Computed values

formula; case; method; remark; attacked-As Bader charge [e]; net atomic charge of the leaving Se from Bader analysis [e]; Bader charge of the molecule's attacking hydrogen [e]; Bader charge on the transferred H atom [e]
glassy As₂Se₃; reaction As-Se + H2 → As-H + H-Se of one molecule with one As-Se bond, at one 2.46 Å bond picked as typical, with the attacked As bonded to 3 Se, and the leaving Se to 1 Se and 1 As at an angle of 108° to the bond, in the product; r2SCAN+rVV10; a learned potential made the glass; 0.62; 0.07; -0.21; -0.04